{"compound": "Cu2KAs", "space_group": "I4_1/amd", "method": "r2SCAN+rVV10", "volume [Å³/atom]": 24.7}
{"compound": "Ir3FeU2", "space_group": "P6_3/mmc", "method": "r2SCAN", "bulk modulus [GPa]": 192}
{"compound": "SnFe3Si", "space_group": "P4/nmm", "method": "r2SCAN", "volume [Å³/atom]": 14.2}
{"compound": "Ru3V", "space_group": "Pm-3m", "method": "r2SCAN", "energy of formation [eV/atom]": -0.09}
{"compound": "IrMn2Ba3O9", "space_group": "R-3m", "method": "r2SCAN+U", "net moment [μB/atom]": 0.00}
{"compound": "SrO2", "space_group": "P1", "system": "(-1 1 2) surface plane", "method": "r2SCAN", "surface energy [J/m2]": 0.44}
{"compound": "Ga5Ca4As", "space_group": "Cm", "method": "r2SCAN", "density [g/cm³]": 4.30, "energy above competing phases [meV/atom]": 96, "cohesive energy [eV/atom]": 3.24, "states at Fermi level [per eV per atom]": 0.39}
{"compound": "Nb2Ag2S5", "space_group": "Pnma", "method": "r2SCAN", "density [g/cm³]": 5.45, "energy above competing phases [meV/atom]": 16, "cohesive energy [eV/atom]": 4.56}
{"compound": "Au2Cu3Ti", "space_group": "P4/mmm", "method": "r2SCAN", "energy of formation [eV/atom]": -0.17}
{"compound": "NbGaTe3", "space_group": "P4/nmm", "method": "r2SCAN+rVV10", "remark": "the magnetic order is undecided", "net moment [μB/atom]": 0.09}
{"compound": "Ba3Mn3Hg2As3", "space_group": "P4/nmm", "method": "r2SCAN", "volume [Å³/atom]": 26.9}
{"compound": "Re3WC2", "space_group": "P3m1", "system": "(10-12) surface plane", "method": "r2SCAN", "surface energy [J/m2]": 3.85}